First-principles data

Q: What does r²SCAN give for calcium yttrium selenide (CaY2Se4) (P2/m, #10)?
A: The ρ is 4.46 g cm⁻³, the energy relative to competing phases is 14 meV atom⁻¹ and the atomization energy per atom is 5.15 eV per atom.
In the lab, CaY2Se4 (Yb3Se4 type) shows a density of 4.47 g/cm³ (X-ray).

Task: estimate the r²SCAN result for intermetallic CaPt4Ga2 (P42/mnm, #136).
Answer: ρ 13.24 g cm⁻³, energy relative to competing phases 29 meV atom⁻¹, atomization energy per atom 5.18 eV per atom and DOS(EF) 0.37 per eV per atom

Task: estimate the r²SCAN result for TiVO3 (R3c).
Answer: ρ 4.77 g cm⁻³, energy relative to competing phases -24 meV atom⁻¹ and atomization energy per atom 6.56 eV per atom

Q: What does optB86b-vdW give for Gd2C (R-3m)?
A: The ρ is 7.83 g cm⁻³, the energy relative to competing phases is -83 meV atom⁻¹ and the DOS(EF) is 0.75 per eV per atom.

Task: estimate the r2SCAN+U+rVV10 result for Cr5(PO4)4 (P-1, #2).
Answer: ρ 3.61 g cm⁻³ and energy relative to competing phases 60 meV atom⁻¹

Task: estimate the r2SCAN+rVV10 result for ZrWO4 (P2/c).
Answer: ρ 7.86 g cm⁻³, energy relative to competing phases 223 meV atom⁻¹ and atomization energy per atom 7.05 eV per atom

Task: estimate the r²SCAN result for ordered Cd0.5Zn0.5SiAs2 (I-4, #82).
Answer: ρ 4.89 g cm⁻³, energy relative to competing phases 11 meV atom⁻¹ and atomization energy per atom 3.14 eV per atom

Task: estimate the r²SCAN result for CoAs (Pnma).
Answer: ρ 8.42 g cm⁻³, atomization energy per atom 3.99 eV per atom and DOS(EF) 0.353 per eV per atom
In the lab, it shows a density of 8.22 g/cm³ (300 K).

Task: estimate the r²SCAN result for hafnium molybdenum germanide (HfMoGe) (Pnma, #62).
Answer: ρ 11.25 g cm⁻³, energy relative to competing phases -41 meV atom⁻¹, atomization energy per atom 5.88 eV per atom and DOS(EF) 0.36 per eV per atom

Q: What does r²SCAN give for strontium rhodium silicide (SrRh2Si2) (I4/mmm, #139)?
A: The ρ is 6.46 g cm⁻³, the energy relative to competing phases is -108 meV atom⁻¹, the atomization energy per atom is 5.39 eV per atom and the DOS(EF) is 0.26 per eV per atom.

Task: estimate the r²SCAN result for hexagonal iron monostannide.
Answer: ρ 7.91 g cm⁻³, energy relative to competing phases 72 meV atom⁻¹, atomization energy per atom 3.87 eV per atom and DOS(EF) 0.45 per eV per atom

Task: estimate the r²SCAN result for SrZn(CO3)2 (R-3, #148).
Answer: ρ 3.92 g cm⁻³, energy relative to competing phases 23 meV atom⁻¹ and atomization energy per atom 5.55 eV per atom

Q: What does r2SCAN+D4 give for SeF6 (R-3)?
A: The ρ is 3.42 g cm⁻³ and the energy relative to competing phases is -466 meV atom⁻¹.

Task: estimate the BEEF-vdW result for intermetallic TaW (Fd-3m, #227).
Answer: ρ 17.77 g cm⁻³, energy relative to competing phases 32 meV atom⁻¹ and DOS(EF) 0.78 per eV per atom

Q: What does r²SCAN give for aluminum vanadate (P-1, #2)?
A: The ρ is 3.33 g cm⁻³, the energy relative to competing phases is -34 meV atom⁻¹ and the atomization energy per atom is 6.13 eV per atom.

Q: What does r²SCAN give for intermetallic PtCu24Al7 (Imm2, #44)?
A: The ρ is 8.18 g cm⁻³, the energy relative to competing phases is 32 meV atom⁻¹, the atomization energy per atom is 4.08 eV per atom and the DOS(EF) is 0.29 per eV per atom.

Task: estimate the r²SCAN result for MgTi12Ni4Al8C4 (F-43m, #216) (no spin).
Answer: ρ 4.78 g cm⁻³, atomization energy per atom 5.27 eV per atom and DOS(EF) 0.698 per eV per atom

Q: What does r²SCAN give for wurtzite zinc telluride?
A: The ρ is 5.60 g cm⁻³, the energy relative to competing phases is 6 meV atom⁻¹ and the atomization energy per atom is 2.43 eV per atom.
Experiment gives ZnTe (F-43m) a density of 5.72 g/cm³ and a cohesive energy of 2.31 eV per atom (Born-Haber cycle).

Q: What does r²SCAN give for strontium magnesium nitride (SrMg2N2) (P-3m1, #164)?
A: The ρ is 3.81 g cm⁻³, the energy relative to competing phases is -30 meV atom⁻¹ and the atomization energy per atom is 3.83 eV per atom.

Q: What does rev-vdW-DF2 give for YGaI (P-3m1)?
A: The ρ is 5.54 g cm⁻³, the energy relative to competing phases is -62 meV atom⁻¹ and the DOS(EF) is 0.22 per eV per atom.

Task: estimate the r²SCAN result for thallium copper thorium selenide (TlCuThSe3) (Cmcm, #63).
Answer: ρ 7.33 g cm⁻³, energy relative to competing phases -36 meV atom⁻¹ and atomization energy per atom 4.49 eV per atom

Q: What does r2SCAN+rVV10 give for Pr2Zn2I (P63/mmc)?
A: The ρ is 6.58 g cm⁻³, the energy relative to competing phases is 12 meV atom⁻¹ and the DOS(EF) is 0.68 per eV per atom.

Task: estimate the r²SCAN result for yttrium iron aluminum oxide (Y11FeAl20O48) (F222, #22).
Answer: ρ 4.52 g cm⁻³, energy relative to competing phases 18 meV atom⁻¹ and atomization energy per atom 6.71 eV per atom

Task: estimate the r²SCAN result for praseodymium nickel germanide (PrNiGe) (Pnma, #62).
Answer: ρ 7.77 g cm⁻³, energy relative to competing phases 55 meV atom⁻¹ and DOS(EF) 0.90 per eV per atom

Q: What does r²SCAN give for InB3O6 (P63mc)?
A: The ρ is 3.28 g cm⁻³, the energy relative to competing phases is 163 meV atom⁻¹ and the atomization energy per atom is 6.05 eV per atom.

Task: estimate the r²SCAN result for Cu8Ga7IrO16 (P1).
Answer: ρ 6.29 g cm⁻³, energy relative to competing phases 211 meV atom⁻¹ and atomization energy per atom 4.44 eV per atom

Task: estimate the LDA result for tantalum molybdenum nitride (TaMoN) (P4/nmm, #129).
Answer: ρ 13.51 g cm⁻³, energy relative to competing phases -5 meV atom⁻¹ and DOS(EF) 0.24 per eV per atom

Task: estimate the r²SCAN result for CaMnGe (P4/nmm).
Answer: ρ 4.34 g cm⁻³, energy relative to competing phases -94 meV atom⁻¹ and atomization energy per atom 3.69 eV per atom

Q: What does r²SCAN give for cesium lithium chloride (Cs2LiCl3) (Cmcm, #63)?
A: The ρ is 3.31 g cm⁻³, the energy relative to competing phases is 10 meV atom⁻¹ and the atomization energy per atom is 3.33 eV per atom.

Task: estimate the r²SCAN result for Ba3Sc2F12 (P4/mbm).
Answer: ρ 4.83 g cm⁻³, energy relative to competing phases -47 meV atom⁻¹ and atomization energy per atom 5.73 eV per atom

Task: estimate the r2SCAN+U result for PX-phase lead titanate.
Answer: ρ 6.81 g cm⁻³ and energy relative to competing phases 7 meV atom⁻¹
In experiments on PbTiO3 (P4mm), the density is 7.94 g/cm³.

Q: What does r²SCAN give for intermetallic NbPd2 (Immm, #71)?
A: The ρ is 10.87 g cm⁻³, the energy relative to competing phases is -34 meV atom⁻¹, the atomization energy per atom is 5.31 eV per atom and the DOS(EF) is 0.58 per eV per atom.